{"formula": "WO3", "sg": "Pm-3m", "case": "+2.4% biaxial strain in the (111) plane", "xc": "SevenNet-l3i5 (machine-learned potential)", "remark": "without LO-TO splitting", "ω_max(Γ) [cm-1]": 580}
{"formula": "CuAl2-type Zr2Ni", "case": "uniaxial ε_[110] = +2.25%, ε_⊥ = 0", "xc": "EAM (force field)", "remark": "without LO-TO splitting", "ω_max(Γ) [cm-1]": 254}
{"formula": "CuAgHgSnS4", "sg": "I-4, #82", "case": "(001) in-plane biaxial strain of +1.5%", "xc": "PBEsol", "remark": "without LO-TO splitting", "ω_max(Γ) [cm-1]": 323}
{"formula": "KMg2Cd2Bi3", "sg": "R-3m, #166", "xc": "PET-OMat-S (machine-learned potential)", "remark": "without LO-TO splitting", "ω_max(Γ) [cm-1]": 242}